Relaxed structures from a DFT study of these cases:
- tricarbonyl(cycloheptatriene)molybdenum adsorbed on a full inhibitor layer of trimethoxy(propyl)silane (bound by Si(nPr)(OMe)3 → SiC5H13O2* + CH3O*; 1.7 per nm²) on bare TiN(100)
- the reaction Mo(cht)(CO)3 → Mo(cht)(CO)2* + CO* (Mo(cht)(CO)3 = tricarbonyl(cycloheptatriene)molybdenum) at a full inhibitor layer of trimethoxy(propyl)silane (bound by Si(nPr)(OMe)3 → SiC5H13O2* + CH3O*; 1.7 per nm²) on bare TiN(100)
- the reaction Mo(cht)(CO)3 → C10H7MoO3* + H* (by C-H scission, on the surface's metal atoms; Mo(cht)(CO)3 = tricarbonyl(cycloheptatriene)molybdenum) at a full inhibitor layer of trimethoxy(propyl)silane (bound by Si(nPr)(OMe)3 → SiC5H13O2* + CH3O*; 1.7 per nm²) on bare TiN(100)
- the reaction [CH3O]* + Mo(cht)(CO)3 → [CH3O]Mo(cht)(CO)2* + CO (Mo(cht)(CO)3 = tricarbonyl(cycloheptatriene)molybdenum) at a full inhibitor layer of trimethoxy(propyl)silane (bound by Si(nPr)(OMe)3 → SiC5H13O2* + CH3O*; 1.7 per nm²) on bare TiN(100)
- tricarbonyl(cycloheptatriene)molybdenum adsorbed on a full inhibitor layer of trimethoxy(propyl)silane (bound by Si(nPr)(OMe)3 → SiC5H13O2* + CH3O*; 1.7 per nm²), less one molecule per cell, on bare TiN(100)
- the reaction [CH3O]* + Mo(cht)(CO)3 → [CH3O]Mo(cht)(CO)2* + CO (Mo(cht)(CO)3 = tricarbonyl(cycloheptatriene)molybdenum) at a full inhibitor layer of trimethoxy(propyl)silane (bound by Si(nPr)(OMe)3 → SiC5H13O2* + CH3O*; 1.7 per nm²), less one molecule per cell, on bare TiN(100)
- the reaction Mo(cht)(CO)3 → C10H7MoO3* + H* (by C-H scission, on the surface's metal atoms; Mo(cht)(CO)3 = tricarbonyl(cycloheptatriene)molybdenum) at a full inhibitor layer of trimethoxy(propyl)silane (bound by Si(nPr)(OMe)3 → SiC5H13O2* + CH3O*; 1.7 per nm²), less one molecule per cell, on bare TiN(100)

They can include metastable forms and reference structures, such as a clean host or a free molecule. Learned potentials proposed many of the starting structures, and made any amorphous part.

A slab (C28H56MoN80O12Si3Ti80), relaxed in r2SCAN+rVV10 with the first 80 atoms held:
260
Lattice="13.3585 0 0 0 13.3585 0 0 0 30" pbc="T T F"
N 0 0 6
N 6.679 0 6
Ti 4.676 0.668 6
Ti 11.355 0.668 6
N 2.672 1.336 6
N 9.351 1.336 6
Ti 0.668 2.004 6
Ti 7.347 2.004 6
N 5.343 2.672 6
N 12.023 2.672 6
Ti 3.34 3.34 6
Ti 10.019 3.34 6
N 1.336 4.008 6
N 8.015 4.008 6
Ti 6.011 4.676 6
Ti 12.691 4.676 6
N 4.008 5.343 6
N 10.687 5.343 6
Ti 2.004 6.011 6
Ti 8.683 6.011 6
N 0 6.679 6
N 6.679 6.679 6
Ti 4.676 7.347 6
Ti 11.355 7.347 6
N 2.672 8.015 6
N 9.351 8.015 6
Ti 0.668 8.683 6
Ti 7.347 8.683 6
N 5.343 9.351 6
N 12.023 9.351 6
Ti 3.34 10.019 6
Ti 10.019 10.019 6
N 1.336 10.687 6
N 8.015 10.687 6
Ti 6.011 11.355 6
Ti 12.691 11.355 6
N 4.008 12.023 6
N 10.687 12.023 6
Ti 2.004 12.691 6
Ti 8.683 12.691 6
Ti 0 0 8.112
Ti 6.679 0 8.112
N 4.676 0.668 8.112
N 11.355 0.668 8.112
Ti 2.672 1.336 8.112
Ti 9.351 1.336 8.112
N 0.668 2.004 8.112
N 7.347 2.004 8.112
Ti 5.343 2.672 8.112
Ti 12.023 2.672 8.112
N 3.34 3.34 8.112
N 10.019 3.34 8.112
Ti 1.336 4.008 8.112
Ti 8.015 4.008 8.112
N 6.011 4.676 8.112
N 12.691 4.676 8.112
Ti 4.008 5.343 8.112
Ti 10.687 5.343 8.112
N 2.004 6.011 8.112
N 8.683 6.011 8.112
Ti 0 6.679 8.112
Ti 6.679 6.679 8.112
N 4.676 7.347 8.112
N 11.355 7.347 8.112
Ti 2.672 8.015 8.112
Ti 9.351 8.015 8.112
N 0.668 8.683 8.112
N 7.347 8.683 8.112
Ti 5.343 9.351 8.112
Ti 12.023 9.351 8.112
N 3.34 10.019 8.112
N 10.019 10.019 8.112
Ti 1.336 10.687 8.112
Ti 8.015 10.687 8.112
N 6.011 11.355 8.112
N 12.691 11.355 8.112
Ti 4.008 12.023 8.112
Ti 10.687 12.023 8.112
N 2.004 12.691 8.112
N 8.683 12.691 8.112
N 6.685 0.001 10.231
Ti 4.663 0.691 10.222
Ti 11.372 0.656 10.22
N 9.355 1.334 10.232
Ti 0.67 1.985 10.225
Ti 7.339 1.997 10.207
N 5.345 2.674 10.249
Ti 3.344 3.328 10.219
Ti 10.037 3.328 10.22
N 1.335 4.004 10.237
N 8.006 4 10.237
Ti 5.972 4.674 10.206
Ti 12.687 4.674 10.23
N 10.69 5.347 10.233
Ti 2.02 6.025 10.24
Ti 8.688 6.004 10.223
N 0.004 6.668 10.235
N 6.672 6.677 10.227
Ti 4.656 7.347 10.216
Ti 11.366 7.35 10.193
N 2.667 8.02 10.246
N 9.355 8.018 10.239
Ti 0.657 8.666 10.24
Ti 7.333 8.688 10.229
N 5.339 9.352 10.241
N 12.023 9.35 10.235
Ti 3.343 10.003 10.206
Ti 10.041 10.032 10.202
N 1.333 10.693 10.235
N 8.023 10.687 10.224
Ti 6.011 11.367 10.223
Ti 12.667 11.36 10.221
N 4.001 12.023 10.224
Ti 2 12.724 10.208
Ti 8.712 12.688 10.205
N 0.002 13.356 10.248
N 2.666 1.343 10.261
N 12.036 2.663 10.258
N 4.002 5.342 10.263
N 10.689 12.027 10.258
Ti 9.449 1.317 12.211
Ti 1.356 4.002 12.227
Ti 8.038 4.095 12.214
Ti 10.655 5.258 12.214
Ti 6.664 6.662 12.213
Ti 9.241 8.021 12.223
Ti 1.268 10.71 12.201
Ti 8.044 10.698 12.21
Ti 4.013 12.112 12.192
N 4.678 0.668 12.335
N 11.35 0.668 12.337
N 0.672 2.008 12.319
Ti 5.235 2.719 12.285
Ti 12.032 2.695 12.345
N 3.338 3.348 12.319
N 6.029 4.673 12.31
Ti 0.085 6.631 12.278
N 4.679 7.365 12.309
Ti 2.629 7.916 12.292
N 0.655 8.692 12.345
Ti 5.477 9.352 12.285
Ti 12.036 9.459 12.276
N 10.008 10.006 12.306
N 2.015 12.683 12.326
N 8.684 12.699 12.311
Ti 6.669 13.232 12.262
Ti 13.345 13.345 12.338
N 10.006 3.338 12.358
N 12.685 4.67 12.358
N 2.004 5.991 12.409
N 8.676 6.008 12.399
N 7.356 8.682 12.412
N 6.013 11.353 12.363
N 12.693 11.351 12.361
Ti 2.643 1.313 12.527
Ti 4.018 5.372 12.491
Ti 10.671 12.02 12.535
N 3.32 10.059 12.633
N 7.399 2.02 12.655
N 11.291 7.319 12.675
Si 7.146 1.782 14.322
Si 11.651 7.471 14.332
Si 3.442 9.843 14.319
O 6.732 0.157 14.427
O 2.661 1.514 14.375
O 4.254 5.452 14.386
O 10.505 11.934 14.384
O 11.866 2.696 14.491
O 13.148 6.752 14.531
O 11.874 9.112 14.475
O 5.077 9.585 14.523
O 0.069 13.177 14.491
O 5.772 2.654 14.626
H 5.713 6.902 14.59
O 2.687 8.386 14.55
H 8.952 10.589 14.632
H 1.136 2.867 14.701
H 2.794 3.519 14.867
H 6.233 5.229 14.932
H 8.61 7.564 14.899
H 3.175 12.16 14.871
C 2.159 2.638 15.039
C 5.389 5.931 15.016
H 4.784 0.171 15.143
H 12.702 4.8 15.143
H 1.705 11.341 15.137
C 9.459 11.436 15.144
H 5.619 11.955 15.099
H 9.571 3.836 15.165
H 1.05 5.289 15.222
H 9.354 1.479 15.344
H 6.886 9.017 15.262
C 2.781 11.246 15.339
C 5.733 13.015 15.316
C 0.024 5.615 15.384
H 0.309 9.558 15.397
H 12.42 10.851 15.396
H 8.707 12.207 15.351
H 10.286 5.796 15.487
C 12.605 9.782 15.507
C 13.274 0.312 15.569
C 8.455 2.059 15.594
C 12.151 2.24 15.568
H 2.874 6.61 15.551
C 5.922 9.347 15.646
C 10.509 6.856 15.656
H 7.961 4.173 15.774
C 2.6 7.64 15.771
C 9.211 7.654 15.817
C 5.194 2.835 15.929
C 8.83 3.514 15.904
H 4.643 3.769 15.922
H 9.45 8.715 15.925
H 4.505 2.021 16.147
H 2.1 2.461 16.117
H 5.21 6.108 16.089
H 1.58 7.698 16.149
H 9.823 11.055 16.106
H 6.064 10.262 16.224
H 5.507 8.57 16.289
H 13.261 5.907 16.429
H 6.053 13.148 16.354
H 8.082 1.568 16.505
H 3.282 8.049 16.521
H 12.261 9.448 16.49
H 11.068 6.882 16.602
H 5.984 2.871 16.685
H 8.004 6.177 16.86
C 3.013 11.312 16.862
C 8.382 7.19 17.009
Mo 12.824 1.357 17.121
H 3.972 10.859 17.137
H 3.081 12.365 17.149
H 7.528 7.844 17.188
C 11.178 0.393 17.345
C 9.382 3.666 17.317
H 1.756 9.616 17.409
H 10.222 2.985 17.465
H 9.727 4.682 17.516
H 0.946 11.187 17.464
O 10.168 13.202 17.537
C 1.888 10.669 17.663
H 8.987 7.187 17.919
H 3.155 1.306 18.018
H 8.612 3.424 18.056
H 1.142 4.846 18.061
H 3.158 3.711 18.321
C 1.07 3.799 18.352
H 12.323 4.122 18.402
C 2.244 3.145 18.484
C 13.071 3.35 18.556
C 1.195 0.788 18.69
C 2.414 1.69 18.738
H 2.083 10.728 18.735
H 1.492 13.102 18.683
C 12.61 2.222 19.284
C 13.333 1.01 19.382
H 2.895 1.551 19.72
H 11.612 2.259 19.708
H 12.831 0.173 19.859

A slab (C28H56MoN80O12Si3Ti80), relaxed in r2SCAN+rVV10 with the first 80 atoms held:
260
Lattice="13.3585 0 0 0 13.3585 0 0 0 30" pbc="T T F"
N 0 0 6
N 6.679 0 6
Ti 4.676 0.668 6
Ti 11.355 0.668 6
N 2.672 1.336 6
N 9.351 1.336 6
Ti 0.668 2.004 6
Ti 7.347 2.004 6
N 5.343 2.672 6
N 12.023 2.672 6
Ti 3.34 3.34 6
Ti 10.019 3.34 6
N 1.336 4.008 6
N 8.015 4.008 6
Ti 6.011 4.676 6
Ti 12.691 4.676 6
N 4.008 5.343 6
N 10.687 5.343 6
Ti 2.004 6.011 6
Ti 8.683 6.011 6
N 0 6.679 6
N 6.679 6.679 6
Ti 4.676 7.347 6
Ti 11.355 7.347 6
N 2.672 8.015 6
N 9.351 8.015 6
Ti 0.668 8.683 6
Ti 7.347 8.683 6
N 5.343 9.351 6
N 12.023 9.351 6
Ti 3.34 10.019 6
Ti 10.019 10.019 6
N 1.336 10.687 6
N 8.015 10.687 6
Ti 6.011 11.355 6
Ti 12.691 11.355 6
N 4.008 12.023 6
N 10.687 12.023 6
Ti 2.004 12.691 6
Ti 8.683 12.691 6
Ti 0 0 8.112
Ti 6.679 0 8.112
N 4.676 0.668 8.112
N 11.355 0.668 8.112
Ti 2.672 1.336 8.112
Ti 9.351 1.336 8.112
N 0.668 2.004 8.112
N 7.347 2.004 8.112
Ti 5.343 2.672 8.112
Ti 12.023 2.672 8.112
N 3.34 3.34 8.112
N 10.019 3.34 8.112
Ti 1.336 4.008 8.112
Ti 8.015 4.008 8.112
N 6.011 4.676 8.112
N 12.691 4.676 8.112
Ti 4.008 5.343 8.112
Ti 10.687 5.343 8.112
N 2.004 6.011 8.112
N 8.683 6.011 8.112
Ti 0 6.679 8.112
Ti 6.679 6.679 8.112
N 4.676 7.347 8.112
N 11.355 7.347 8.112
Ti 2.672 8.015 8.112
Ti 9.351 8.015 8.112
N 0.668 8.683 8.112
N 7.347 8.683 8.112
Ti 5.343 9.351 8.112
Ti 12.023 9.351 8.112
N 3.34 10.019 8.112
N 10.019 10.019 8.112
Ti 1.336 10.687 8.112
Ti 8.015 10.687 8.112
N 6.011 11.355 8.112
N 12.691 11.355 8.112
Ti 4.008 12.023 8.112
Ti 10.687 12.023 8.112
N 2.004 12.691 8.112
N 8.683 12.691 8.112
N 6.686 0.002 10.237
Ti 4.664 0.693 10.222
Ti 11.352 0.659 10.209
N 9.347 1.338 10.238
Ti 0.679 1.998 10.218
Ti 7.337 1.999 10.193
N 5.346 2.674 10.244
Ti 3.346 3.327 10.215
Ti 10.033 3.331 10.234
N 1.335 4.007 10.234
N 8.004 4 10.241
Ti 5.971 4.672 10.209
Ti 12.683 4.677 10.228
N 10.69 5.347 10.232
Ti 2.022 6.025 10.232
Ti 8.689 6.004 10.225
N 0.006 6.669 10.224
N 6.672 6.677 10.23
Ti 4.657 7.35 10.223
Ti 11.366 7.352 10.203
N 2.669 8.022 10.25
N 9.354 8.02 10.24
Ti 0.66 8.669 10.242
Ti 7.332 8.689 10.227
N 12.022 9.348 10.235
N 5.337 9.353 10.239
Ti 3.345 10.002 10.169
Ti 10.042 10.035 10.208
N 1.336 10.691 10.241
N 8.021 10.688 10.229
Ti 12.662 11.348 10.222
Ti 6.007 11.366 10.232
N 4.004 12.02 10.227
Ti 2.016 12.715 10.199
Ti 8.713 12.689 10.208
N 0.001 13.357 10.233
N 2.667 1.341 10.255
N 12.035 2.664 10.259
N 4.002 5.343 10.259
N 10.689 12.028 10.257
Ti 9.446 1.32 12.221
Ti 1.354 3.996 12.217
Ti 8.039 4.095 12.219
Ti 10.656 5.251 12.214
Ti 6.659 6.659 12.213
Ti 9.24 8.022 12.224
Ti 1.275 10.71 12.208
Ti 8.047 10.704 12.21
Ti 4.01 12.109 12.199
Ti 13.347 13.356 12.222
N 4.68 0.665 12.329
N 11.361 0.675 12.332
Ti 5.212 2.72 12.285
Ti 12.037 2.682 12.316
N 3.321 3.341 12.337
N 6.02 4.676 12.321
Ti 0.093 6.635 12.257
N 4.679 7.365 12.326
Ti 2.632 7.922 12.297
Ti 5.482 9.351 12.288
Ti 12.036 9.467 12.275
N 10.009 10.013 12.33
N 1.992 12.677 12.322
N 8.69 12.7 12.329
Ti 6.671 13.237 12.268
N 0.671 2.001 12.352
N 10.011 3.334 12.389
N 12.685 4.665 12.365
N 1.999 5.995 12.39
N 8.676 6.011 12.402
N 0.658 8.693 12.35
N 7.357 8.684 12.409
N 6.015 11.356 12.375
N 12.707 11.368 12.381
Ti 2.646 1.304 12.497
Ti 4.002 5.374 12.485
Ti 10.678 12.03 12.545
N 11.305 7.319 12.643
N 7.392 2.034 12.683
N 3.314 10.083 12.727
Si 7.036 1.838 14.331
Si 11.682 7.438 14.295
O 2.708 1.177 14.373
O 4.121 5.412 14.389
Si 3.507 9.809 14.39
O 10.628 12.02 14.403
O 6.763 0.188 14.461
O 5.571 2.594 14.518
O 13.19 6.739 14.501
O 11.873 9.072 14.488
O 5.148 9.516 14.511
O 2.719 8.363 14.601
O 11.894 2.521 14.711
H 6.144 5.745 14.676
H 9.007 8.13 14.828
H 0.835 0.467 14.922
H 12.71 4.77 15.013
H 9.281 10.587 15.023
H 4.803 0.074 15.127
H 8.712 4.378 15.065
H 1.072 5.211 15.074
C 5.15 6.011 15.091
H 5.063 7.101 15.063
H 5.74 11.921 15.126
C 1.613 1.195 15.222
H 1.132 2.181 15.25
H 10.31 5.67 15.191
H 6.779 8.499 15.195
H 0.385 9.503 15.242
H 3.148 12.086 15.169
C 0.056 5.556 15.281
H 12.518 10.813 15.317
C 9.662 11.588 15.301
H 8.808 12.28 15.336
C 5.78 12.988 15.333
C 12.698 9.749 15.439
H 9.191 1.991 15.499
H 4.135 3.613 15.543
C 10.513 6.696 15.524
C 6.11 9.288 15.534
H 2.653 6.604 15.635
C 2.947 11.1 15.611
C 8.179 2.375 15.673
C 4.824 2.793 15.729
C 9.208 7.49 15.703
H 6.697 10.196 15.699
H 1.853 11.065 15.681
H 8.357 6.804 15.758
C 2.544 7.667 15.836
C 12.018 2.29 15.864
C 8.208 3.888 15.91
H 7.19 4.286 15.916
H 4.263 1.893 15.971
H 5.157 5.693 16.147
H 1.906 0.934 16.248
H 1.553 7.884 16.241
H 13.322 5.796 16.339
H 10.081 11.516 16.314
H 6.065 13.153 16.377
H 5.509 3.048 16.543
H 11.011 6.579 16.493
H 5.635 8.985 16.469
H 12.433 9.45 16.458
H 7.846 1.867 16.588
H 3.304 7.968 16.563
C 9.26 8.372 16.944
H 10.106 9.06 16.896
C 3.548 11.035 17.025
H 4.639 11.005 16.97
O 13.04 12.333 17.029
H 8.357 8.974 17.06
C 12.762 0.084 17.245
H 9.942 3.918 17.204
C 8.901 4.248 17.217
H 1.832 3.365 17.353
H 8.876 5.322 17.412
H 3.244 10.104 17.515
H 3.487 13.153 17.455
Mo 12.272 1.881 17.758
H 9.374 7.759 17.842
C 10.483 1.133 17.864
C 3.133 12.216 17.894
O 9.455 0.612 18.008
H 2.047 12.274 17.971
H 8.409 3.742 18.052
H 0.736 5.352 18.115
C 1.121 3.254 18.164
H 11.706 5.12 18.265
H 1.796 1.283 18.55
C 12.308 4.346 18.728
C 0.448 4.486 18.709
C 1.071 2.042 18.825
H 3.55 12.137 18.9
C 11.663 3.422 19.528
H 10.598 3.553 19.697
H 0.809 4.678 19.729
C 0.111 1.635 19.8
C 12.231 2.251 20.112
H 0.286 0.673 20.266
H 11.587 1.694 20.782

A slab (C28H56MoN80O12Si3Ti80), relaxed in r2SCAN+rVV10 with the first 80 atoms held:
260
Lattice="13.3585 0 0 0 13.3585 0 0 0 30" pbc="T T F"
N 0 0 6
N 6.679 0 6
Ti 4.676 0.668 6
Ti 11.355 0.668 6
N 2.672 1.336 6
N 9.351 1.336 6
Ti 0.668 2.004 6
Ti 7.347 2.004 6
N 5.343 2.672 6
N 12.023 2.672 6
Ti 3.34 3.34 6
Ti 10.019 3.34 6
N 1.336 4.008 6
N 8.015 4.008 6
Ti 6.011 4.676 6
Ti 12.691 4.676 6
N 4.008 5.343 6
N 10.687 5.343 6
Ti 2.004 6.011 6
Ti 8.683 6.011 6
N 0 6.679 6
N 6.679 6.679 6
Ti 4.676 7.347 6
Ti 11.355 7.347 6
N 2.672 8.015 6
N 9.351 8.015 6
Ti 0.668 8.683 6
Ti 7.347 8.683 6
N 5.343 9.351 6
N 12.023 9.351 6
Ti 3.34 10.019 6
Ti 10.019 10.019 6
N 1.336 10.687 6
N 8.015 10.687 6
Ti 6.011 11.355 6
Ti 12.691 11.355 6
N 4.008 12.023 6
N 10.687 12.023 6
Ti 2.004 12.691 6
Ti 8.683 12.691 6
Ti 0 0 8.112
Ti 6.679 0 8.112
N 4.676 0.668 8.112
N 11.355 0.668 8.112
Ti 2.672 1.336 8.112
Ti 9.351 1.336 8.112
N 0.668 2.004 8.112
N 7.347 2.004 8.112
Ti 5.343 2.672 8.112
Ti 12.023 2.672 8.112
N 3.34 3.34 8.112
N 10.019 3.34 8.112
Ti 1.336 4.008 8.112
Ti 8.015 4.008 8.112
N 6.011 4.676 8.112
N 12.691 4.676 8.112
Ti 4.008 5.343 8.112
Ti 10.687 5.343 8.112
N 2.004 6.011 8.112
N 8.683 6.011 8.112
Ti 0 6.679 8.112
Ti 6.679 6.679 8.112
N 4.676 7.347 8.112
N 11.355 7.347 8.112
Ti 2.672 8.015 8.112
Ti 9.351 8.015 8.112
N 0.668 8.683 8.112
N 7.347 8.683 8.112
Ti 5.343 9.351 8.112
Ti 12.023 9.351 8.112
N 3.34 10.019 8.112
N 10.019 10.019 8.112
Ti 1.336 10.687 8.112
Ti 8.015 10.687 8.112
N 6.011 11.355 8.112
N 12.691 11.355 8.112
Ti 4.008 12.023 8.112
Ti 10.687 12.023 8.112
N 2.004 12.691 8.112
N 8.683 12.691 8.112
N 0.001 0 10.215
N 6.686 0.002 10.231
Ti 11.382 0.648 10.238
Ti 4.664 0.69 10.22
N 9.355 1.335 10.237
Ti 0.668 1.972 10.242
Ti 7.333 2.001 10.192
N 5.342 2.675 10.245
Ti 3.341 3.328 10.217
Ti 10.032 3.33 10.224
N 1.333 4.002 10.236
N 8.004 4 10.236
Ti 5.972 4.673 10.209
Ti 12.688 4.677 10.231
N 10.691 5.346 10.23
Ti 2.024 6.028 10.23
Ti 8.689 6.003 10.225
N 0.007 6.669 10.227
N 6.673 6.677 10.229
Ti 4.658 7.347 10.221
Ti 11.366 7.345 10.188
N 2.669 8.022 10.247
N 9.358 8.017 10.236
Ti 0.658 8.668 10.239
Ti 7.334 8.687 10.227
N 5.34 9.351 10.236
N 12.024 9.354 10.237
Ti 3.344 10.005 10.201
Ti 10.044 10.032 10.202
N 1.334 10.692 10.243
N 8.025 10.686 10.223
Ti 6.016 11.362 10.222
Ti 12.673 11.377 10.241
N 4 12.024 10.225
Ti 1.987 12.726 10.218
Ti 8.71 12.69 10.205
N 2.665 1.342 10.263
N 12.034 2.663 10.27
N 4.002 5.341 10.26
N 10.689 12.027 10.265
Ti 9.445 1.318 12.215
Ti 1.354 3.999 12.223
Ti 8.042 4.098 12.214
Ti 10.657 5.259 12.212
Ti 6.664 6.657 12.214
Ti 9.246 8.017 12.221
Ti 1.271 10.704 12.21
Ti 8.048 10.696 12.207
Ti 4.014 12.113 12.19
N 4.681 0.665 12.33
N 11.32 0.679 12.344
N 0.674 2.033 12.334
Ti 5.218 2.724 12.284
Ti 12.027 2.704 12.328
N 3.327 3.346 12.33
N 6.023 4.675 12.319
Ti 0.095 6.632 12.264
N 4.681 7.364 12.322
Ti 2.635 7.921 12.289
N 0.659 8.693 12.348
Ti 5.486 9.35 12.28
Ti 12.034 9.46 12.273
N 10.013 10.002 12.306
N 2.031 12.675 12.323
N 8.683 12.698 12.319
Ti 6.673 13.229 12.256
N 10.006 3.338 12.369
N 12.687 4.673 12.367
N 2.003 5.996 12.392
N 8.678 6.011 12.401
N 7.362 8.679 12.411
N 12.691 11.337 12.377
N 6.017 11.352 12.367
Ti 13.34 13.349 12.379
Ti 2.644 1.309 12.516
Ti 4.006 5.375 12.489
Ti 10.665 12.017 12.531
N 7.394 2.024 12.655
N 11.309 7.32 12.662
N 3.328 10.062 12.656
Si 7.082 1.812 14.307
Si 11.695 7.441 14.313
Si 3.486 9.849 14.332
O 2.675 1.398 14.383
O 4.156 5.428 14.395
O 10.494 11.895 14.413
C 13.287 0.04 14.464
O 6.753 0.173 14.454
O 5.654 2.615 14.548
O 13.207 6.766 14.517
O 11.87 9.084 14.504
O 5.12 9.567 14.516
O 2.706 8.41 14.594
H 9.123 10.356 14.605
O 11.717 2.782 14.708
H 6.182 5.77 14.657
H 9.024 8.132 14.834
H 2.464 3.396 14.869
H 3.092 12.178 14.922
H 0.974 2.419 14.964
H 8.978 4.228 14.955
H 5.106 7.151 14.97
H 8.53 11.986 15.043
H 4.771 0.187 15.075
C 2.059 2.403 15.128
H 1.152 5.306 15.124
C 5.189 6.063 15.06
C 9.411 11.324 15.063
H 5.608 11.974 15.086
H 12.804 4.816 15.158
H 10.341 5.671 15.198
H 0.394 9.488 15.245
H 6.72 8.578 15.311
H 12.538 10.807 15.348
H 1.749 11.203 15.344
C 5.712 13.036 15.299
C 0.139 5.631 15.357
C 2.845 11.224 15.41
H 9.255 1.869 15.504
C 10.527 6.697 15.537
C 12.71 9.736 15.455
O 13.193 0.131 15.624
C 8.263 2.316 15.628
H 7.369 4.292 15.64
C 6.048 9.393 15.579
H 4.394 3.718 15.714
H 2.748 6.679 15.686
H 8.362 6.786 15.72
C 9.21 7.477 15.7
H 6.639 10.304 15.707
C 11.776 2.347 15.812
C 5.046 2.858 15.825
C 8.357 3.84 15.774
C 2.594 7.742 15.855
H 4.462 1.992 16.129
H 5.202 5.806 16.132
H 9.645 11.104 16.112
H 2.231 2.244 16.195
H 1.603 7.921 16.274
H 0.091 5.92 16.407
H 5.98 13.179 16.351
H 11.017 6.58 16.51
H 5.541 9.153 16.516
H 12.455 9.416 16.472
H 7.871 1.881 16.559
H 5.818 3.064 16.572
H 3.351 8.105 16.556
C 3.259 11.298 16.887
H 9.544 13.096 16.916
H 3.232 0.101 17.016
C 9.229 8.33 16.961
H 10.087 9.006 16.957
H 4.347 11.217 16.98
C 8.927 4.264 17.118
H 8.332 8.944 17.06
H 11.499 11.791 17.114
H 9.962 3.935 17.215
H 8.887 5.344 17.259
Mo 12.258 1.355 17.411
H 2.846 10.443 17.434
C 2.794 12.6 17.53
H 1.711 12.716 17.45
C 0.244 2.731 17.589
O 0.974 3.627 17.769
H 9.307 7.698 17.849
C 10.19 13.306 17.759
H 8.353 3.806 17.929
C 11.341 12.56 17.865
H 8.769 1.365 18.465
H 3.069 12.653 18.585
H 13.233 12.031 18.73
C 12.451 12.782 18.749
C 9.707 0.92 18.8
C 10.746 2.008 18.96
H 10.384 3.025 19.042
C 12.689 0.534 19.589
C 11.964 1.755 19.632
H 9.496 0.413 19.753
H 0.283 0.527 20.106
H 12.46 2.578 20.136
